First-principles data

formula	symmetry	theory	result	experiment
La2S3	C2/m	r²SCAN+rVV10 shifted to the HSE06 gap	long-wavelength index of refraction 2.28; high-frequency dielectric constant 5.19; n(589 nm) 2.42; static electronic birefringence 0.059; birefringence (λ = 589 nm) 0.063; constringence 11	La2S3 (γ, Th3P4-defect structure, I-43d): refractive index = 2.8 (at 550 nm), electronic permittivity = 7
Sr(BrO3)2	Cc	r²SCAN shifted to the HSE06 gap	long-wavelength index of refraction 1.78; high-frequency dielectric constant 3.16; n(589 nm) 1.81; static electronic birefringence 0.089; birefringence (λ = 589 nm) 0.095; constringence 40	-
C6N2Se2S2Cl2	P21/c	r²SCAN+rVV10 shifted to the HSE06 gap	long-wavelength index of refraction 3.10; high-frequency dielectric constant 9.60; static electronic birefringence 1.503; birefringence (λ = 589 nm) 1.318; direct optical absorption onset E_onset at 1 μm⁻¹ 1.19 eV; calculated E_onset − E_g 0.11 eV	-
Tl4Sb2S5	Cm	r²SCAN+rVV10 shifted to the HSE06 gap	long-wavelength index of refraction 2.96; high-frequency dielectric constant 8.73; n(589 nm) 3.46; static electronic birefringence 0.128; birefringence (λ = 589 nm) 0.230; direct optical absorption onset E_onset at 1 μm⁻¹ 1.83 eV	-
Na3LiNiRuO6	C2	r²SCAN+U shifted to the HSE06 gap	long-wavelength index of refraction 2.29; high-frequency dielectric constant 5.24; n(589 nm) 2.58; static electronic birefringence 0.383; birefringence (λ = 589 nm) 0.605; direct optical absorption onset E_onset at 1 μm⁻¹ 2.46 eV	-
PbPdUO6	P-31c	r²SCAN shifted to the HSE06 gap	long-wavelength index of refraction 2.52; high-frequency dielectric constant 6.35; n(589 nm) 2.83; static electronic birefringence 0.145; birefringence (λ = 589 nm) 0.146; direct optical absorption onset E_onset at 1 μm⁻¹ 2.44 eV	-
CrNb2O6	C2/c	r²SCAN+U shifted to the HSE06 gap	long-wavelength index of refraction 2.24; high-frequency dielectric constant 5.03; n(589 nm) 2.37; static electronic birefringence 0.159; birefringence (λ = 589 nm) 0.257; constringence 9.2	-
Cs2CrSe2S	C2/c	r²SCAN+rVV10 shifted to the HSE06 gap	long-wavelength index of refraction 2.59; high-frequency dielectric constant 6.73; n(589 nm) 2.72; static electronic birefringence 0.596; birefringence (λ = 589 nm) 0.416; direct optical absorption onset E_onset at 1 μm⁻¹ 0.85 eV	-
CaReO4	Pbcn	r²SCAN shifted to the HSE06 gap	long-wavelength index of refraction 2.36; high-frequency dielectric constant 5.55; n(589 nm) 1.66; static electronic birefringence 0.381; birefringence (λ = 589 nm) 0.378; direct optical absorption onset E_onset at 1 μm⁻¹ 1.63 eV	-
SnTeSe	C2/m	r²SCAN+rVV10 shifted to the HSE06 gap	long-wavelength index of refraction 3.82; high-frequency dielectric constant 14.6; n(589 nm) 3.83; static electronic birefringence 0.360; birefringence (λ = 589 nm) 0.689; direct optical absorption onset E_onset at 1 μm⁻¹ 0.71 eV	-
TaMoS4	Cmm2	r²SCAN+rVV10 shifted to the HSE06 gap	long-wavelength index of refraction 4.86; high-frequency dielectric constant 23.6; n(589 nm) 2.93; static electronic birefringence 1.929; birefringence (λ = 589 nm) 0.894; direct optical absorption onset E_onset at 1 μm⁻¹ 0.75 eV	-
Sc2SnS4	Cmcm	r²SCAN shifted to the HSE06 gap	long-wavelength index of refraction 2.91; high-frequency dielectric constant 8.46; n(589 nm) 3.26; static electronic birefringence 0.120; birefringence (λ = 589 nm) 0.165; direct optical absorption onset E_onset at 1 μm⁻¹ 1.91 eV	-
Ba2HfSe3S	Immm	r²SCAN+rVV10 shifted to the HSE06 gap	long-wavelength index of refraction 2.61; high-frequency dielectric constant 6.83; n(589 nm) 2.96; static electronic birefringence 0.044; birefringence (λ = 589 nm) 0.097; direct optical absorption onset E_onset at 1 μm⁻¹ 1.64 eV	-
Ti6VO12	P-1	r²SCAN+U shifted to the HSE06 gap	long-wavelength index of refraction 2.61; high-frequency dielectric constant 6.82; n(589 nm) 2.25; static electronic birefringence 0.237; birefringence (λ = 589 nm) 0.446; direct optical absorption onset E_onset at 1 μm⁻¹ 1.16 eV	-
Ac2FeRhO6	P21/c	r²SCAN+U shifted to the HSE06 gap	long-wavelength index of refraction 2.38; high-frequency dielectric constant 5.69; n(589 nm) 2.53; static electronic birefringence 0.024; birefringence (λ = 589 nm) 0.031; constringence 9.8	-
Rb5PdPoO2	P4/mmm	r²SCAN+rVV10 shifted to the HSE06 gap	long-wavelength index of refraction 1.89; high-frequency dielectric constant 3.58; n(589 nm) 1.99; static electronic birefringence 0.126; birefringence (λ = 589 nm) 0.179; direct optical absorption onset E_onset at 1 μm⁻¹ 2.82 eV	-
La4O3Br4	Pmm2	r²SCAN shifted to the HSE06 gap	long-wavelength index of refraction 2.41; high-frequency dielectric constant 5.82; n(589 nm) 1.79; static electronic birefringence 0.113; birefringence (λ = 589 nm) 0.789; direct optical absorption onset E_onset at 1 μm⁻¹ 1.65 eV	-
HgC4N2H4Cl2	Imma	r²SCAN+rVV10 shifted to the HSE06 gap	long-wavelength index of refraction 1.89; high-frequency dielectric constant 3.57; n(589 nm) 1.94; static electronic birefringence 0.247; birefringence (λ = 589 nm) 0.273; constringence 23	-
Rb2FeBr4	P-1	r²SCAN+U+rVV10 shifted to the HSE06 gap	long-wavelength index of refraction 1.71; high-frequency dielectric constant 2.94; n(589 nm) 1.75; static electronic birefringence 0.018; birefringence (λ = 589 nm) 0.020; constringence 30	-
NaZnGaBr4	P21/m	r²SCAN+rVV10 shifted to the HSE06 gap	long-wavelength index of refraction 1.99; high-frequency dielectric constant 3.96; n(589 nm) 2.06; static electronic birefringence 0.104; birefringence (λ = 589 nm) 0.123; constringence 19	-
K3OCl	Pnma	r²SCAN+rVV10 shifted to the HSE06 gap	long-wavelength index of refraction 1.61; high-frequency dielectric constant 2.58; n(589 nm) 1.67; static electronic birefringence 0.003; birefringence (λ = 589 nm) 0.004; direct optical absorption onset E_onset at 1 μm⁻¹ 2.46 eV	-
RbCdHfF7	Cmcm	r²SCAN shifted to the HSE06 gap	long-wavelength index of refraction 1.48; high-frequency dielectric constant 2.20; n(589 nm) 1.49; static electronic birefringence 0.007; birefringence (λ = 589 nm) 0.008; constringence 89	-
Ca2PtRhO6	C2/m	r²SCAN shifted to the HSE06 gap	long-wavelength index of refraction 2.64; high-frequency dielectric constant 6.98; n(589 nm) 3.72; static electronic birefringence 0.633; birefringence (λ = 589 nm) 2.707; direct optical absorption onset E_onset at 1 μm⁻¹ 2.07 eV	-
ZnSnF4	C2/c	r²SCAN shifted to the HSE06 gap	long-wavelength index of refraction 1.63; high-frequency dielectric constant 2.65; n(589 nm) 1.66; static electronic birefringence 0.047; birefringence (λ = 589 nm) 0.044; constringence 27	-
Cu4TiSe4	I-42m	r²SCAN shifted to the HSE06 gap	long-wavelength index of refraction 3.00; high-frequency dielectric constant 8.99; n(589 nm) 3.63; static electronic birefringence 0.028; birefringence (λ = 589 nm) 0.094; direct optical absorption onset E_onset at 1 μm⁻¹ 2.46 eV	-
Cs6Fe3Br14	P1	r²SCAN+U+rVV10 shifted to the HSE06 gap	long-wavelength index of refraction 1.79; high-frequency dielectric constant 3.22; n(589 nm) 1.92; static electronic birefringence 0.020; birefringence (λ = 589 nm) 0.073; direct optical absorption onset E_onset at 1 μm⁻¹ 2.13 eV	-
Lu2O2(CO3)	Cmcm	r²SCAN shifted to the HSE06 gap	long-wavelength index of refraction 1.86; high-frequency dielectric constant 3.48; n(589 nm) 1.89; static electronic birefringence 0.097; birefringence (λ = 589 nm) 0.102; constringence 58	-
C8H4CuN2O4	Pnma	r²SCAN+rVV10 shifted to the HSE06 gap	long-wavelength index of refraction 2.06; high-frequency dielectric constant 4.24; n(589 nm) 2.58; static electronic birefringence 0.464; birefringence (λ = 589 nm) 1.140; direct optical absorption onset E_onset at 1 μm⁻¹ 2.26 eV	-
Pa2O4S	R-3m	r²SCAN shifted to the HSE06 gap with spin–orbit coupling	long-wavelength index of refraction 2.80; high-frequency dielectric constant 7.87; n(589 nm) 3.23; static electronic birefringence 0.020; birefringence (λ = 589 nm) 0.048; direct optical absorption onset E_onset at 1 μm⁻¹ 2.18 eV	-
C12H12ClCuN5O6	P-1	r²SCAN+rVV10 shifted to the HSE06 gap	long-wavelength index of refraction 1.76; high-frequency dielectric constant 3.10; n(589 nm) 1.80; static electronic birefringence 0.436; birefringence (λ = 589 nm) 0.491; constringence 25	-
BaGaAlO4	C2	r²SCAN shifted to the HSE06 gap	long-wavelength index of refraction 1.70; high-frequency dielectric constant 2.91; n(589 nm) 1.73; static electronic birefringence 0.029; birefringence (λ = 589 nm) 0.030; constringence 49	-
AcMgTcO6	P312	r²SCAN shifted to the HSE06 gap	long-wavelength index of refraction 2.41; high-frequency dielectric constant 5.79; n(589 nm) 2.67; static electronic birefringence 0.057; birefringence (λ = 589 nm) 0.093; direct optical absorption onset E_onset at 1 μm⁻¹ 2.76 eV	-